LDA run on Mg12In3Bi in P4/mmm, neutral Bi-on-Mg antisite (site 5 of 5), 32-atom cell (remark: doubtful) finished: D(E) averaged from about 0.4 eV below to about 0.4 eV above E_F = 0.367 states/eV per atom
r²SCAN run on Ta5AlSi2 in Fmmm, no. 69 finished: D(E) averaged from about 0.4 eV below to about 0.4 eV above E_F = 0.258 states/eV per atom
HISS run on YScPd2 in Fm-3m, no. 225 finished: D(E) averaged from about 0.4 eV below to about 0.4 eV above E_F = 0.488 states/eV per atom
HSE12s run on HfPdCu in P4/nmm, no. 129, neutral Pd-on-Hf antisite defect, 24 atoms/cell finished: D(E) averaged from about 0.4 eV below to about 0.4 eV above E_F = 0.381 states/eV per atom
SOGGA run on LaIr2PdAl4 in R-3m, no. 166, substitutional Cd on the Al site (13-fold site), site fraction 1/16 finished: D(E) averaged from about 0.4 eV below to about 0.4 eV above E_F = 0.422 states/eV per atom
HSE run on CaGeN in P4/nmm, no. 129, neutral Ge monovacancy, 24 atoms/cell finished: D(E) averaged from about 0.4 eV below to about 0.4 eV above E_F = 0.158 states/eV per atom
PBEsol+D3(BJ) run on Au3Ag12Cu in P4/mmm, no. 123, substitutional Pb on the Ag site (site 1 of 5), site fraction 1/24 finished: D(E) averaged from about 0.4 eV below to about 0.4 eV above E_F = 0.308 states/eV per atom
r²SCAN run on RuRh2Co2 in P3m1, no. 156, substitutional Au on the Co site (next to 9 Co and 3 Rh), doped with 25% gold finished: D(E) averaged from about 0.4 eV below to about 0.4 eV above E_F = 1.114 states/eV per atom, degree of spin polarisation around E_F = -10.19 %, total spin magnetic moment of the cell = 6.221 μ_B, maximum site-projected spin moment = 1.975 μ_B